{"formula": "trigonal BiGaN2", "sg": "P3m1", "xc": "PET-MAD-S 1.6 (machine-learned potential)", "formation enthalpy [eV/atom]": 0.25}
{"formula": "monoclinic Co3PdGeSi3", "sg": "Pm", "xc": "PET-OMat-S (machine-learned potential)", "formation enthalpy [eV/atom]": -0.44}
{"formula": "SiCO4", "sg": "P21", "xc": "LAK", "remark": "doubtful: it includes the strain energy of another functional's geometry", "formation enthalpy [eV/atom]": -1.94}
{"formula": "Co2PdNi4", "sg": "R-3m", "xc": "PET-OMat-S (machine-learned potential)", "formation enthalpy [eV/atom]": 0.06}
{"formula": "TlKAs2F12", "sg": "P-1", "xc": "DFT-PBEsol", "formation enthalpy [eV/atom]": -2.31}
{"formula": "tetragonal PbSrZrSnO6", "sg": "P4/mmm", "xc": "DFT-PBEsol", "formation enthalpy [eV/atom]": -2.42}
{"formula": "cubic ordered Sn0.5Ge0.5O2", "sg": "F-43m", "xc": "DFT-PBEsol", "remark": "doubtful: it includes the strain energy of another functional's geometry", "formation enthalpy [eV/atom]": -1.36}
{"formula": "PtReSe4", "sg": "P2/m", "xc": "DFT-PBEsol", "remark": "doubtful: it includes the strain energy of another functional's geometry", "formation enthalpy [eV/atom]": -0.16}
{"formula": "β-CrPO4", "xc": "DFT-r2SCAN", "remark": "not the ground state", "formation enthalpy [eV/atom]": -2.45}
{"formula": "MnCl2", "case": "ultrathin sheet", "xc": "revPBE", "remark": "not the ground state", "formation enthalpy [eV/atom]": -1.27}
{"formula": "tetragonal SnSi2C3", "sg": "I-4m2", "xc": "PET-OMat-S (machine-learned potential)", "formation enthalpy [eV/atom]": 0.17}
{"formula": "AgAu2Sn", "sg": "F-43m", "xc": "DFT-r2SCAN", "remark": "doubtful: it includes the strain energy of another functional's geometry", "formation enthalpy [eV/atom]": 0.03}
{"formula": "PtCoSi4", "sg": "R-3m", "xc": "SCAN", "remark": "doubtful: it includes the strain energy of another functional's geometry", "formation enthalpy [eV/atom]": -0.51}
{"formula": "InAu2Sb3", "sg": "P3m1", "xc": "rev-vdW-DF2", "remark": "doubtful: it includes the strain energy of another functional's geometry", "formation enthalpy [eV/atom]": 0.14}
{"formula": "cubic LaB6", "sg": "Pm-3m", "xc": "DFT-r2SCAN", "formation enthalpy [eV/atom]": -0.63, "measured": "formation enthalpy = -400 kJ/mol (cubic hexaboride)"}
{"formula": "PbZrO3", "sg": "Pnma", "xc": "DFT-PBEsol", "formation enthalpy [eV/atom]": -2.55}